Calculated properties

La4Ni6Au2SiGe7 [I-42m] by SevenNet-0 (machine-learned potential) (remark: without LO-TO splitting) → highest phonon wavenumber at q = 0 (without LO–TO splitting) 299 cm-1
TlS [I4/mcm], lattice fixed to that of TlSe by PBEsol (remark: without LO-TO splitting) → highest phonon wavenumber at q = 0 (without LO–TO splitting) 285 cm-1
Sr2ZrTiN4 [P4mm] by PET-MAD-S 1.6 (machine-learned potential) (remark: without LO-TO splitting) → highest phonon wavenumber at q = 0 (without LO–TO splitting) 781 cm-1
SrLaN [P4/nmm] by SG4 (remark: without LO-TO splitting) → highest phonon wavenumber at q = 0 (without LO–TO splitting) 386 cm-1